DFT results

Crystal & Symmetry & Functional & Remark & Energy of mixing from LaAlO3 and LaScO3 in the R-3c structure [meV/atom] \\
\hline
La2ScAlO6 & R-3 & DFT (PBEsol) & doubtful: the cell and its end members may not have kept one structure & 7.573 \\